A Pt dopant on an As site in alpha-arsenic(III) telluride (4i Wyckoff site, 6 Te neighbours, mean distance 2.87 Å, most favourable growth conditions, Δμ_Pt = -1.77 eV and Δμ_As = -0.02 eV relative to the elemental phases) was studied in r2SCAN+rVV10 with HSE06 band edges (remark: not checked against measurements), where its defect formation energy ΔHD,q (q = +1, EF = EV) equals 0.52 eV and its midgap formation energy equals 0.90 eV.